Task: estimate the r2SCAN+rVV10 result for SrZnSbI (R3̄m).
Answer: mean Bader charge (Sr) 1.47 e, mean Bader charge (Zn) 0.38 e, mean Bader charge (Sb) -1.09 e and mean Bader charge (I) -0.76 e

Task: estimate the r2SCAN result for Ag2Hg2Te3O12 (P21/c).
Answer: mean Bader charge (Ag) 0.74 e, mean Bader charge (Hg) 1.14 e, mean Bader charge (Te) 3.39 e and mean Bader charge (O) -1.16 e

Task: estimate the r2SCAN+rVV10 result for Pb₅GeSe₆ (C2/m).
Answer: mean Bader charge (Pb) 0.93 e, mean Bader charge (Ge) 0.75 e and mean Bader charge (Se) -0.90 e

Task: estimate the r2SCAN result for Y₄CoSe₃ (P2/c).
Answer: mean Bader charge (Y) 1.68 e, mean Bader charge (Co) -2.28 e and mean Bader charge (Se) -1.48 e

Q: What does r2SCAN give for MgPtCu₂ (I4̄m2)?
A: The mean Bader charge (Mg) is 1.61 e, the mean Bader charge (Pt) is -1.38 e and the mean Bader charge (Cu) is -0.12 e.

Task: estimate the r2SCAN result for La₈CoIr₂ (C2/m).
Answer: mean Bader charge (La) 0.79 e, mean Bader charge (Co) -1.72 e and mean Bader charge (Ir) -2.29 e

Task: estimate the r2SCAN result for LaPd₂As₂ (P4/nmm).
Answer: mean Bader charge (La) 1.65 e, mean Bader charge (Pd) -0.43 e and mean Bader charge (As) -0.40 e

Task: estimate the r2SCAN result for Mg6Pd2Sn (Immm).
Answer: mean Bader charge (Mg) 1.42 e, mean Bader charge (Pd) -2.97 e and mean Bader charge (Sn) -2.56 e

Task: estimate the r2SCAN result for Ba12Pt2Ag5 (C2/m).
Answer: mean Bader charge (Ba) 0.99 e, mean Bader charge (Pt) -1.85 e and mean Bader charge (Ag) -1.64 e

Q: What does r2SCAN give for InGa4Sn2 (C2/c)?
A: The mean Bader charge (In) is 0.28 e, the mean Bader charge (Ga) is -0.04 e and the mean Bader charge (Sn) is -0.07 e.

Task: estimate the r2SCAN result for Sc₃Zn₄Ga₂ (C2/m).
Answer: mean Bader charge (Sc) 1.48 e, mean Bader charge (Zn) -0.65 e and mean Bader charge (Ga) -0.93 e

Q: What does r2SCAN give for Y₂AgSn (Amm2)?
A: The mean Bader charge (Y) is 1.65 e, the mean Bader charge (Ag) is -1.58 e and the mean Bader charge (Sn) is -1.71 e.

Task: estimate the r2SCAN+U result for MoO(PO₄) (P1̄).
Answer: mean Bader charge (Mo) 2.73 e, mean Bader charge (P) 3.91 e and mean Bader charge (O) -1.33 e

Task: estimate the r2SCAN+rVV10 result for Li₄CuI₅ (R3m).
Answer: mean Bader charge (Li) 0.89 e, mean Bader charge (Cu) 0.39 e and mean Bader charge (I) -0.79 e

Task: estimate the r2SCAN result for triclinic Ca₅(AsO₄)₃F apatite.
Answer: mean Bader charge (Ca) 1.66 e, mean Bader charge (As) 2.79 e, mean Bader charge (O) -1.32 e and mean Bader charge (F) -0.85 e

Task: estimate the r2SCAN result for BaMg₃GeN₄ (Cm).
Answer: mean Bader charge (Ba) 1.38 e, mean Bader charge (Mg) 1.68 e, mean Bader charge (Ge) 1.85 e and mean Bader charge (N) -2.07 e

Q: What does r2SCAN+rVV10 give for C₁₂H₁₁I₂N₂ORh (P1̄)?
A: The mean Bader charge (N) is -1.28 e, the mean Bader charge (H) is 0.08 e, the mean Bader charge (Rh) is 0.82 e, the mean Bader charge (C) is 0.24 e, the mean Bader charge (O) is -1.20 e and the mean Bader charge (I) is -0.44 e.

Task: estimate the r2SCAN result for Pd₇Ge₂Sb (I4/mmm).
Answer: mean Bader charge (Pd) -0.22 e, mean Bader charge (Ge) 0.51 e and mean Bader charge (Sb) 0.53 e

Q: What does r2SCAN+U give for CeZnB₅O₁₀ (P2₁/c)?
A: The mean Bader charge (Ce) is 2.27 e, the mean Bader charge (Zn) is 1.43 e, the mean Bader charge (B) is 2.43 e and the mean Bader charge (O) is -1.59 e.

Task: estimate the r2SCAN result for Th₂CoNi (P2₁/m).
Answer: mean Bader charge (Th) 1.25 e, mean Bader charge (Co) -1.27 e and mean Bader charge (Ni) -1.22 e

Q: What does r2SCAN give for Cd₂OS (Pnma)?
A: The mean Bader charge (Cd) is 1.10 e, the mean Bader charge (O) is -1.21 e and the mean Bader charge (S) is -0.99 e.

Task: estimate the r2SCAN result for Au5ZnGa (Cmcm).
Answer: mean Bader charge (Au) -0.30 e, mean Bader charge (Zn) 0.69 e and mean Bader charge (Ga) 0.78 e

Task: estimate the r2SCAN result for Sc₂InAl₂ (Cmmm).
Answer: mean Bader charge (Sc) 1.33 e, mean Bader charge (In) -1.22 e and mean Bader charge (Al) -0.72 e

Q: What does r2SCAN give for Ti₃GaC₂ MAX phase?
A: The mean Bader charge (Ti) is 1.62 e, the mean Bader charge (Ga) is -0.94 e and the mean Bader charge (C) is -1.96 e.

Q: What does r2SCAN give for VRh3 (Pm-3m)?
A: The mean Bader charge (V) is 1.29 e and the mean Bader charge (Rh) is -0.43 e.

Q: What does r2SCAN give for Co₂Si₃ (P4̄c2)?
A: The mean Bader charge (Co) is -0.59 e and the mean Bader charge (Si) is 0.39 e.

Q: What does r2SCAN+rVV10 give for triclinic H₃BO₃?
A: The mean Bader charge (H) is 0.66 e, the mean Bader charge (B) is 2.43 e and the mean Bader charge (O) is -1.47 e.

Q: What does r2SCAN give for AgF₂ (I4/mcm)?
A: The mean Bader charge (Ag) is 1.23 e and the mean Bader charge (F) is -0.62 e.

Task: estimate the r2SCAN result for Cu₂ZnSi (R3̄m).
Answer: mean Bader charge (Cu) -0.08 e, mean Bader charge (Zn) 0.10 e and mean Bader charge (Si) 0.05 e

Q: What does r2SCAN+rVV10 give for (NH₄)₂ZnF₄ (P2₁/c)?
A: The mean Bader charge (N) is -1.20 e, the mean Bader charge (H) is 0.51 e, the mean Bader charge (Zn) is 1.51 e and the mean Bader charge (F) is -0.80 e.

Task: estimate the r2SCAN+rVV10 result for CaCu (R-3m).
Answer: mean Bader charge (Ca) 1.01 e and mean Bader charge (Cu) -1.01 e

Q: What does r2SCAN give for EuAl₃CmO₇ (Cmm2)?
A: The mean Bader charge (Eu) is 1.65 e, the mean Bader charge (Al) is 2.55 e, the mean Bader charge (Cm) is 2.17 e and the mean Bader charge (O) is -1.64 e.